Computed values

Q: What does BEEF-vdW give for Ta on the W site in WMoNi₂ (space group P4/mmm, tetragonal) (1 out of 8)?
A: The density of states within about 0.4 eV of the Fermi level is 0.937 states/eV per atom.

Q: What does hybrid DFT (HSE06) give for the (101) surface of MgV2Rh3 (space group P4/mmm) (10.9 Å film) (remark: doubtful: it includes the strain energy of another functional's geometry)?
A: The surface energy is 1.84 J/m2.

Task: estimate the hybrid DFT (HSE06) result for a (100) slab of Y₃ZnN (space group Cmcm, orthorhombic) (7.0 Å thin film).
Answer: calculated band gap 0.00 eV

Task: estimate the vdW-DF result for a (101̄0) slab of Sr₂LaTe₃ (space group P3̄m1, trigonal) (11.9 Å thin film).
Answer: work function 2.62 eV

Task: estimate the optB88-vdW result for Al substituting for Ge (4-fold site) in La2AgZn4Ge3 (space group C222) (1 in 9).
Answer: density of states within about 0.4 eV of the Fermi level 0.331 states/eV per atom

Task: estimate the DFT-PBEsol result for a (100) slab of SrMg₂PtGe (space group I4mm, tetragonal) (8.8 Å thin film).
Answer: surface energy 1.04 J/m2

Task: estimate the DFT (r2SCAN) result for Pd substituting for In in zinc-blende InP (space group F-43m) (1 in 16) (remark: doubtful: the moment doesn't fit the electron count, so bands are partly filled on this k-mesh).
Answer: net spin moment of the cell 1.889 μB and largest spin moment on one atom 0.572 μB

Task: estimate the DFT (r2SCAN) result for a neutral As-on-P antisite defect in AlB₃PAs₃ (space group Pm, monoclinic) (32-atom supercell).
Answer: mean outward shift of the defect site's first shell of neighbours 0.082 Å and largest shift of a host atom 0.084 Å

Task: estimate the DFT-PBEsol result for a (101̄0) slab of MnNi₅ (space group P6̄2m, hexagonal) (7.4 Å thin film).
Answer: work function 4.64 eV

Experiment gives bulk Mo0.5Ru0.5 (alloy) a band gap of 0 eV (a metal, no gap).
Q: What does DFT-PBEsol give for a (100) slab of MoRu (space group C2, monoclinic) (10.5 Å thin film)?
A: The calculated band gap is 0.00 eV.

Q: What does DFT (r2SCAN) give for Pd on the Ir site in NbIr₃ (space group Pm3̄m, cubic) (1 out of 24)?
A: The lattice constant a is 3.905 Å, the mean distance from the doped site to its 12 nearest neighbours is 2.774 Å and the change in volume per atom is 0.095 %.

Task: estimate the DFT (r2SCAN) result for Ca substituting for Zr in ZrGeO4 (space group I41/a) (1 in 4).
Answer: lattice constant a 4.915 Å, lattice constant c 10.77 Å, mean distance from the doped site to its 8 nearest neighbours 2.368 Å and change in volume per atom 3.372 %

Task: estimate the optB86b-vdW result for cubic elpasolite Cs₂KInCl₆ (remark: doubtful: it includes the strain energy of another functional's geometry).
Answer: formation energy -1.90 eV/atom

Task: estimate the DFT (r2SCAN) result for the neutral O vacancy in Y₄In₂O (space group I4/mmm, tetragonal) (35-atom supercell).
Answer: mean outward shift of the defect site's first shell of neighbours -0.004 Å and largest shift of a host atom 0.128 Å

Experiment gives PtSi (Pnma) a work function of 5.4 eV (approximate mid-value of reported values).
Q: What does DFT-PBEsol give for a (110) slab of PtSi (space group I4/mcm, tetragonal) (11.6 Å thin film)?
A: The work function is 4.41 eV.

Task: estimate the SOGGA11 result for Sr₄Nb₃SbO₁₄ (space group Cm, monoclinic) (remark: doubtful: it includes the strain energy of another functional's geometry).
Answer: energy of mixing from Sr2Nb2O7 and Sr2Sb2O7 in the Cmc21 structure -9.354 meV/atom